Calculated properties

1. trigonal Lu1 S3 Sc2 in P3̄m1: GGA-PBEsol lowest zone-centre optic mode frequency (negative when imaginary) 114.4 cm⁻¹, 300 K lattice-scattering resistivity in the basal plane 26.29 micro-ohm cm, ρc (phonon-limited, 300 K) 26.82 micro-ohm cm, electron-phonon mass enhancement parameter λ 0.719, electron mean free path at 300 K 3.632 nm
2. Mg3HgTe4 in Pm, on the lattice of Cd3HgTe4: SevenNet-l3i5 (machine-learned potential) lowest zone-centre optic mode frequency (negative when imaginary) 22.78 cm⁻¹
3. InB3Sb4 in R3m, at 10 GPa: PET-OMAD-S (machine-learned potential) lowest zone-centre optic mode frequency (negative when imaginary) -28.67 cm⁻¹
4. trigonal Cd3 Mg3 Se5 Te1 in P3m1: HSE lowest zone-centre optic mode frequency (negative when imaginary) 23.65 cm⁻¹
5. tetragonal Ag1 C2 Rb1 in P4/mmm: r²SCAN lowest zone-centre optic mode frequency (negative when imaginary) 42.51 cm⁻¹, average high-frequency dielectric constant 3.160, zero-frequency electronic refractive index (directional average) 1.778, birefringence Δn (ne − no) 0.449
6. orthorhombic Sn1 V5 in Cmmm: PET-MAD-S 1.6 (machine-learned potential) lowest zone-centre optic mode frequency (negative when imaginary) 122.9 cm⁻¹
7. orthorhombic As2 B3 In1 Sb2 in Amm2, biaxial ε∥ = -1.5%, (001) plane: GGA-PBEsol lowest zone-centre optic mode frequency (negative when imaginary) 32.25 cm⁻¹
8. trigonal S2 Se1 Sr3 in P3̄m1: PET-MAD-S 1.6 (machine-learned potential) lowest zone-centre optic mode frequency (negative when imaginary) 82.54 cm⁻¹, isotropic average of the lattice thermal conductivity tensor at 300 K 6.452 W/m-K, phonon thermal conductivity perpendicular to the c-axis at 300 K 6.577 W/m-K, c-axis lattice thermal conductivity at 300 K 6.202 W/m-K, mean phonon thermal conductivity κph at 300 K, excluding phonon-isotope scattering 6.560 W/m-K